- GaLa2Ge2 (#12): r2SCAN+rVV10 modulus of rigidity 44 GPa, elastic modulus 110 GPa
- ZnAg2SiTe4 (#82): Boltzmann equation in r2SCAN proportion of κL due to wave-like phonon tunnelling at 300 K (Boltzmann equation, r2SCAN) 6.85 %, κL,max/κL,min (r2SCAN, 300 K) 1.06, smallest principal value of the lattice thermal conductivity tensor at 300 K calculated with the r²SCAN functional 1.21 W/mK, mean fractional phonon linewidth ⟨Γ/ω⟩ at T = 300 K from r²SCAN 3.8 %, average lattice thermal conductivity at 300 K from the Boltzmann transport equation with r2SCAN 1.26 W/mK
- cubic perovskite FeSrO3: r2SCAN, with independent particles film k at 248 nm 0.44, index of refraction of the film at 248 nm 1.36
- Ti4Li2O9 (0001) surface (#165): r2SCAN meta-GGA surface formation energy 1.10 J m⁻²